Computed values

| Crystal | Symmetry | Functional | Result |
|---|---|---|---|
| Ag6InO8Cl | Fm-3m | DFT (r2SCAN) | quadrupole coupling size (O) 4.91 MHz; highest NQR line (O) 1.47 MHz |
| Ag2GaGeLa | P4/nmm, No. 129 | DFT (r2SCAN) | quadrupole coupling size (Ga) 22.4 MHz; highest NQR line (Ga) 11.2 MHz; field gradient Vzz (Ge) 4.42 ×10²¹ V/m²; field gradient's asymmetry (Ge) 0.00; quadrupole coupling size (Ge) 21.0 MHz; highest NQR line (Ge) 3.49 MHz |
| AlCaSr | C2/m, No. 12 | DFT (r2SCAN) | quadrupole coupling size (Ca) 2.60 MHz; highest NQR line (Ca) 0.535 MHz; field gradient Vzz (Al) -0.64 ×10²¹ V/m²; field gradient's asymmetry (Al) 0.82; quadrupole coupling size (Al) 2.28 MHz; highest NQR line (Al) 0.622 MHz |
| Ag3Bi2K2Rb | R-3m, No. 166 | r²SCAN+rVV10 | quadrupole coupling size (Bi) 239 MHz; highest NQR line (Bi) 39.8 MHz |
| V2Ru5As | Pbam | DFT (r2SCAN) | quadrupole coupling size (As) 66.7 MHz; highest NQR line (As) 34.6 MHz |
| BaIr2Ni | R3m, No. 160 | DFT (r2SCAN) | quadrupole coupling size (Ni) 12.9 MHz; highest NQR line (Ni) 6.46 MHz |
| Cu2La | P6/mmm, No. 191 | DFT (r2SCAN) | quadrupole coupling size (Cu) 31.8 MHz; highest NQR line (Cu) 15.9 MHz |
| AlScTiZr | P4/nmm, No. 129 | DFT (r2SCAN) | quadrupole coupling size (Zr) 8.55 MHz; highest NQR line (Zr) 2.56 MHz; field gradient Vzz (Ti) 0.27 ×10²¹ V/m²; field gradient's asymmetry (Ti) 0.00; quadrupole coupling size (Ti) 1.63 MHz; highest NQR line (Ti) 0.348 MHz |
| Au2In2Rb | C2/m, No. 12 | DFT (r2SCAN) | quadrupole coupling size (In) 83.6 MHz; highest NQR line (In) 13.6 MHz |
| Al4NiZr | Cmcm, No. 63 | DFT (r2SCAN) | quadrupole coupling size (Ni) 10.2 MHz; highest NQR line (Ni) 5.78 MHz |
| CuK5Sb2 | R-3m, No. 166 | r²SCAN+rVV10 | quadrupole coupling size (Sb) 10.1 MHz; highest NQR line (Sb) 3.03 MHz |
| Sr2Ir2ZnGa | Ibam | DFT (r2SCAN) | quadrupole coupling size (Zn) 3.93 MHz; highest NQR line (Zn) 1.17 MHz; field gradient Vzz (Ga) 0.22 ×10²¹ V/m²; field gradient's asymmetry (Ga) 0.38; quadrupole coupling size (Ga) 0.924 MHz; highest NQR line (Ga) 0.473 MHz |
| Ag3Ba2Ga | Imm2, No. 44 | DFT (r2SCAN) | quadrupole coupling size (Ga) 15.3 MHz; highest NQR line (Ga) 7.73 MHz |
| MnPd2Si | Cmcm, No. 63 | DFT (r2SCAN) | quadrupole coupling size (Mn) 19.9 MHz; highest NQR line (Mn) 5.93 MHz; field gradient Vzz (Si) -2.59 ×10²¹ V/m²; field gradient's asymmetry (Si) 0.57 |
| BNNiSc | P4/nmm, No. 129 | DFT (r2SCAN) | quadrupole coupling size (Ni) 7.95 MHz; highest NQR line (Ni) 3.97 MHz; field gradient Vzz (B) -1.51 ×10²¹ V/m²; field gradient's asymmetry (B) 0.00; quadrupole coupling size (B) 1.48 MHz; highest NQR line (B) 0.742 MHz |
| NaBiCd2O4 | I-4m2 | DFT (r2SCAN) | quadrupole coupling size (Bi) 161 MHz; highest NQR line (Bi) 26.8 MHz |